Simulation summary

La₂Rh₂Cd (space group P4/mbm, tetragonal), r²SCAN geometry; HSE06; product ρλ of resistivity and mean free path (constant mean free path, along a) 27.0 ×10⁻¹⁶ Ω m²; product ρλ of resistivity and mean free path (constant mean free path, along c) 16.3 ×10⁻¹⁶ Ω m²; product ρλ of resistivity and mean free path (constant mean free path, from the conductivity's mean over directions) 22.2 ×10⁻¹⁶ Ω m²
Cu₂Al₃ (space group P3̄m1, trigonal), r²SCAN geometry; r2SCAN; product ρλ of resistivity and mean free path (constant mean free path, along a) 13.3 ×10⁻¹⁶ Ω m²; product ρλ of resistivity and mean free path (constant mean free path, along c) 15.3 ×10⁻¹⁶ Ω m²; product ρλ of resistivity and mean free path (constant mean free path, from the conductivity's mean over directions) 13.9 ×10⁻¹⁶ Ω m²
SrCd2Ge2 (space group I4/mmm), r2SCAN structure; r2SCAN with spin–orbit coupling; product ρλ of resistivity and mean free path (constant mean free path, along a) 26.4 ×10⁻¹⁶ Ω m²; product ρλ of resistivity and mean free path (constant mean free path, along c) 15.3 ×10⁻¹⁶ Ω m²; product ρλ of resistivity and mean free path (constant mean free path, from the conductivity's mean over directions) 21.3 ×10⁻¹⁶ Ω m²
Au₃Cd (space group Pm3̄m, cubic), r²SCAN geometry; LAK; product ρλ of resistivity and mean free path (constant mean free path) 8.65 ×10⁻¹⁶ Ω m²
hexagonal MoP, r²SCAN geometry; r2SCAN; product ρλ of resistivity and mean free path (constant mean free path, along a) 13.0 ×10⁻¹⁶ Ω m²; product ρλ of resistivity and mean free path (constant mean free path, along c) 9.16 ×10⁻¹⁶ Ω m²; product ρλ of resistivity and mean free path (constant mean free path, from the conductivity's mean over directions) 11.4 ×10⁻¹⁶ Ω m²
GeNb₃S₆ (space group P6₃/mcm, hexagonal), r²SCAN geometry; r2SCAN with spin–orbit coupling; product ρλ of resistivity and mean free path (constant mean free path, along a) 24.3 ×10⁻¹⁶ Ω m²; product ρλ of resistivity and mean free path (constant mean free path, along c) 385 ×10⁻¹⁶ Ω m²; product ρλ of resistivity and mean free path (constant mean free path, from the conductivity's mean over directions) 35.3 ×10⁻¹⁶ Ω m²
Mg₂Au (space group Pnma, orthorhombic), crystal structure from r2SCAN, cell edges b, a, c in order of increasing length; PBEsol; product ρλ of resistivity and mean free path (constant mean free path, along a) 12.0 ×10⁻¹⁶ Ω m²; product ρλ of resistivity and mean free path (constant mean free path, along b) 10.0 ×10⁻¹⁶ Ω m²; product ρλ of resistivity and mean free path (constant mean free path, along c) 10.2 ×10⁻¹⁶ Ω m²; product ρλ of resistivity and mean free path (constant mean free path, from the conductivity's mean over directions) 10.7 ×10⁻¹⁶ Ω m²
LaOsSi3 (space group I4mm), r2SCAN structure; HSE06; product ρλ of resistivity and mean free path (constant mean free path, along a) 23.0 ×10⁻¹⁶ Ω m²; product ρλ of resistivity and mean free path (constant mean free path, along c) 12.6 ×10⁻¹⁶ Ω m²; product ρλ of resistivity and mean free path (constant mean free path, from the conductivity's mean over directions) 18.0 ×10⁻¹⁶ Ω m²
BaMg₄Ge₃ (space group P4/mmm, tetragonal), r²SCAN geometry; r2SCAN with spin–orbit coupling (remark: its Fermi surface is small, so slight doping could change this greatly); product ρλ of resistivity and mean free path (constant mean free path, along a) 164 ×10⁻¹⁶ Ω m²; product ρλ of resistivity and mean free path (constant mean free path, along c) 196 ×10⁻¹⁶ Ω m²; product ρλ of resistivity and mean free path (constant mean free path, from the conductivity's mean over directions) 173 ×10⁻¹⁶ Ω m²
Ir₂P (space group Fm3̄m, cubic), r²SCAN geometry; r2SCAN with spin–orbit coupling (remark: the lattice has imaginary phonons at 295 K in one or more functionals); product ρλ of resistivity and mean free path (constant mean free path) 9.41 ×10⁻¹⁶ Ω m²
La₃Sn₄ (space group Cmcm, orthorhombic), relaxed using the r2SCAN functional, a the shortest axis and c the longest; r2SCAN; product ρλ of resistivity and mean free path (constant mean free path, along a) 34.4 ×10⁻¹⁶ Ω m²; product ρλ of resistivity and mean free path (constant mean free path, along b) 61.1 ×10⁻¹⁶ Ω m²; product ρλ of resistivity and mean free path (constant mean free path, along c) 30.9 ×10⁻¹⁶ Ω m²; product ρλ of resistivity and mean free path (constant mean free path, from the conductivity's mean over directions) 38.5 ×10⁻¹⁶ Ω m²
Ba3Al2Ge2 (space group Immm), r2SCAN structure, axes a < b < c; PBEsol; product ρλ of resistivity and mean free path (constant mean free path, along a) 21.3 ×10⁻¹⁶ Ω m²; product ρλ of resistivity and mean free path (constant mean free path, along b) 45.3 ×10⁻¹⁶ Ω m²; product ρλ of resistivity and mean free path (constant mean free path, along c) 422 ×10⁻¹⁶ Ω m²; product ρλ of resistivity and mean free path (constant mean free path, from the conductivity's mean over directions) 42.0 ×10⁻¹⁶ Ω m²
4H-Ag (space group P63/mmc); TASK (remark: not checked against measurements); product ρλ of resistivity and mean free path (constant mean free path, along a) 8.44 ×10⁻¹⁶ Ω m²; product ρλ of resistivity and mean free path (constant mean free path, along c) 8.77 ×10⁻¹⁶ Ω m²; product ρλ of resistivity and mean free path (constant mean free path, averaged over directions) 8.54 ×10⁻¹⁶ Ω m²
Ag₃BO₃ (space group R32, rhombohedral), r²SCAN geometry; PBEsol (remark: the lattice has imaginary phonons at 295 K in one or more functionals); product ρλ of resistivity and mean free path (constant mean free path, along a) 88.7 ×10⁻¹⁶ Ω m²; product ρλ of resistivity and mean free path (constant mean free path, along c) 70.8 ×10⁻¹⁶ Ω m²; product ρλ of resistivity and mean free path (constant mean free path, from the conductivity's mean over directions) 81.8 ×10⁻¹⁶ Ω m²
B2 YAu (space group Pm3̄m, cubic), r²SCAN geometry; HSE06; product ρλ of resistivity and mean free path (constant mean free path) 12.0 ×10⁻¹⁶ Ω m²
η2-CuAl (space group C2/m), r2SCAN structure, axes b < c < a; HSE06; product ρλ of resistivity and mean free path (constant mean free path, from the conductivity's mean over directions) 12.2 ×10⁻¹⁶ Ω m²
CaNi2Si (space group P63/mmc); r2SCAN with spin–orbit coupling (remark: not checked against measurements); product ρλ of resistivity and mean free path (constant mean free path, along a) 7.49 ×10⁻¹⁶ Ω m²; product ρλ of resistivity and mean free path (constant mean free path, along c) 36.1 ×10⁻¹⁶ Ω m²; product ρλ of resistivity and mean free path (constant mean free path, averaged over directions) 10.2 ×10⁻¹⁶ Ω m²
YRu₄Sn₆ (space group I4̄2m, tetragonal), r²SCAN geometry; PBEsol; product ρλ of resistivity and mean free path (constant mean free path, along a) 41.9 ×10⁻¹⁶ Ω m²; product ρλ of resistivity and mean free path (constant mean free path, along c) 34.3 ×10⁻¹⁶ Ω m²; product ρλ of resistivity and mean free path (constant mean free path, from the conductivity's mean over directions) 39.0 ×10⁻¹⁶ Ω m²
Zr₅Al₄ (space group P6₃/mcm, hexagonal), r²SCAN geometry; PBEsol; product ρλ of resistivity and mean free path (constant mean free path, along a) 28.7 ×10⁻¹⁶ Ω m²; product ρλ of resistivity and mean free path (constant mean free path, along c) 11.3 ×10⁻¹⁶ Ω m²; product ρλ of resistivity and mean free path (constant mean free path, from the conductivity's mean over directions) 19.0 ×10⁻¹⁶ Ω m²
Ti₂Ga₃ (space group P4/m, tetragonal), r²SCAN geometry; r2SCAN; product ρλ of resistivity and mean free path (constant mean free path, along a) 14.1 ×10⁻¹⁶ Ω m²; product ρλ of resistivity and mean free path (constant mean free path, along c) 19.4 ×10⁻¹⁶ Ω m²; product ρλ of resistivity and mean free path (constant mean free path, from the conductivity's mean over directions) 15.5 ×10⁻¹⁶ Ω m²
L10 TiGa; LAK (remark: not checked against measurements); product ρλ of resistivity and mean free path (constant mean free path, along a) 9.03 ×10⁻¹⁶ Ω m²; product ρλ of resistivity and mean free path (constant mean free path, along c) 12.5 ×10⁻¹⁶ Ω m²; product ρλ of resistivity and mean free path (constant mean free path, averaged over directions) 9.96 ×10⁻¹⁶ Ω m²
SrPdSn₃ (space group I4mm, tetragonal), r²SCAN geometry; PBEsol; product ρλ of resistivity and mean free path (constant mean free path, along a) 16.5 ×10⁻¹⁶ Ω m²; product ρλ of resistivity and mean free path (constant mean free path, along c) 24.3 ×10⁻¹⁶ Ω m²; product ρλ of resistivity and mean free path (constant mean free path, from the conductivity's mean over directions) 18.5 ×10⁻¹⁶ Ω m²
Mo₆SbS₈ (space group R3̄, rhombohedral), r²SCAN geometry; LAK; product ρλ of resistivity and mean free path (constant mean free path, along a) 70.0 ×10⁻¹⁶ Ω m²; product ρλ of resistivity and mean free path (constant mean free path, along c) 25.2 ×10⁻¹⁶ Ω m²; product ρλ of resistivity and mean free path (constant mean free path, from the conductivity's mean over directions) 44.0 ×10⁻¹⁶ Ω m²
Pd16S7 (space group I-43m), r2SCAN structure; LAK; product ρλ of resistivity and mean free path (constant mean free path) 27.7 ×10⁻¹⁶ Ω m²
LiPt (space group P6̄m2, hexagonal); HSE06 (remark: not checked against measurements); product ρλ of resistivity and mean free path (constant mean free path, along a) 7.13 ×10⁻¹⁶ Ω m²; product ρλ of resistivity and mean free path (constant mean free path, along c) 32.1 ×10⁻¹⁶ Ω m²; product ρλ of resistivity and mean free path (constant mean free path, averaged over directions) 9.62 ×10⁻¹⁶ Ω m²
low-temperature triclinic IrTe₂, relaxed using the r2SCAN functional, a the shortest axis and c the longest; PBEsol (remark: without dispersion, so weakly bound layers or chains may lie too far apart); product ρλ of resistivity and mean free path (constant mean free path, from the conductivity's mean over directions) 28.2 ×10⁻¹⁶ Ω m²
MgPd₅P (space group P4/mmm, tetragonal), r²SCAN geometry; r2SCAN; product ρλ of resistivity and mean free path (constant mean free path, along a) 21.7 ×10⁻¹⁶ Ω m²; product ρλ of resistivity and mean free path (constant mean free path, along c) 13.9 ×10⁻¹⁶ Ω m²; product ρλ of resistivity and mean free path (constant mean free path, from the conductivity's mean over directions) 18.3 ×10⁻¹⁶ Ω m²
LuPtP (space group P6̄m2, hexagonal), r²SCAN geometry; r2SCAN with spin–orbit coupling (remark: the lattice has imaginary phonons at 295 K in one or more functionals); product ρλ of resistivity and mean free path (constant mean free path, along a) 16.9 ×10⁻¹⁶ Ω m²; product ρλ of resistivity and mean free path (constant mean free path, along c) 14.6 ×10⁻¹⁶ Ω m²; product ρλ of resistivity and mean free path (constant mean free path, from the conductivity's mean over directions) 16.1 ×10⁻¹⁶ Ω m²
Lu3Cu3Ga8 (space group Immm), r2SCAN structure, axes a < b < c; PBEsol; product ρλ of resistivity and mean free path (constant mean free path, along a) 22.4 ×10⁻¹⁶ Ω m²; product ρλ of resistivity and mean free path (constant mean free path, along b) 20.0 ×10⁻¹⁶ Ω m²; product ρλ of resistivity and mean free path (constant mean free path, along c) 32.1 ×10⁻¹⁶ Ω m²; product ρλ of resistivity and mean free path (constant mean free path, from the conductivity's mean over directions) 23.8 ×10⁻¹⁶ Ω m²
Lu₃Cu₄Ge₄ (space group Immm, orthorhombic), relaxed using the r2SCAN functional, a the shortest axis and c the longest; r2SCAN; product ρλ of resistivity and mean free path (constant mean free path, along a) 21.6 ×10⁻¹⁶ Ω m²; product ρλ of resistivity and mean free path (constant mean free path, along b) 31.1 ×10⁻¹⁶ Ω m²; product ρλ of resistivity and mean free path (constant mean free path, along c) 44.9 ×10⁻¹⁶ Ω m²; product ρλ of resistivity and mean free path (constant mean free path, from the conductivity's mean over directions) 29.8 ×10⁻¹⁶ Ω m²
NaAuGe (space group Imm2, orthorhombic), relaxed using the r2SCAN functional, a the shortest axis and c the longest; HSE06; product ρλ of resistivity and mean free path (constant mean free path, along a) 13.2 ×10⁻¹⁶ Ω m²; product ρλ of resistivity and mean free path (constant mean free path, along b) 36.6 ×10⁻¹⁶ Ω m²; product ρλ of resistivity and mean free path (constant mean free path, along c) 18.9 ×10⁻¹⁶ Ω m²; product ρλ of resistivity and mean free path (constant mean free path, from the conductivity's mean over directions) 19.2 ×10⁻¹⁶ Ω m²
C49 ZrSi₂; HSE06 (remark: not checked against measurements); product ρλ of resistivity and mean free path (constant mean free path, along a) 21.9 ×10⁻¹⁶ Ω m²; product ρλ of resistivity and mean free path (constant mean free path, along b) 41.8 ×10⁻¹⁶ Ω m²; product ρλ of resistivity and mean free path (constant mean free path, along c) 18.3 ×10⁻¹⁶ Ω m²; product ρλ of resistivity and mean free path (constant mean free path, averaged over directions) 24.2 ×10⁻¹⁶ Ω m²